According to DFT-HSE06, Li_i-Ti_Hf in m-hafnium oxide (net spin moment: 0 μB for charge +1, 1 μB for charge 0) (remark: from an extrapolated curve; such barriers missed their lab check, and real ones can be far lower) has a classical capture barrier from the configuration-coordinate curves (electron capture at charge +1) of 0.34 eV.